Computed values

Task: estimate the r2SCAN on r2SCAN+rVV10 geometries result for a surface Mo atom (bonded to 10 Mo, and to N and Si of the adsorbate; 0.1 Å above the adsorbate-free surface's top heavy atom) beside reacted SiH3(NEt2) (split into C4H11NSi (on Mo) and 2 × H (on Mo)) on adsorbate-free Mo(110) (θ = 0.89 nm⁻²) (remark: other products may be lower).
Answer: Bader charge on Mo in the ground state 0.26 e and atoms-in-molecules (AIM) charge on Mo with the core vacancy present and its charge counted -0.20 e

Q: What does r²SCAN give for the Cl–C complex (Cl_S–C_S) in molybdenite (MoS2) (space group P63/mmc) (2H polytype, at the measured lattice, charge -1, atom: Mo with 1 C at 1.99 Å, 4 S at 2.40 to 2.42 Å and 1 Cl at 2.56 Å, 2.0 Å from the defect)?
A: The ground-state Bader charge of Mo is 1.33 e and the Bader charge difference Δq of Mo (defective minus pristine crystal) is 0.07 e.